Simulation summary

crystal & symmetry & case & theory & minimum optical phonon frequency ω$_{min}$ at the Γ point (imaginary modes negative) [cm^-1] \\
\hline
Sn$_{3}$SiGe$_{4}$ & Pmm2, #25 & pressure: 6 GPa & r2SCAN & 28.40 \\
In$_{2}$Ga$_{2}$S$_{3}$Se & P3m1, #156 & pressure: 4.5 GPa & PET-MAD-S 1.6+D3(BJ) (machine-learned potential) & 31.27 \\